Calculated properties

[WO(C₂H₃O₂)(OH)₂(H₂O)₂] species in an aqueous medium, octahedral, doublet, ligand bound by 1 carboxyl O; ligand, in any protonation state: acetate; ωB97M-V/SMD//B3LYP-D4 with 12 explicit outer waters; total charge on the outer waters from IAO population analysis: 0.05 e
aqueous species MoO₂(C₂HO₄)₂(C₂O₄)²⁻, octahedral, singlet, ligand bound by 4 carboxyl O, protonated at carboxyl O ×2; ligand, in any protonation state: oxalate; ωB97M-V/SMD//B3LYP-D4 with 12 explicit outer waters; total charge on the outer waters from IAO population analysis: -0.36 e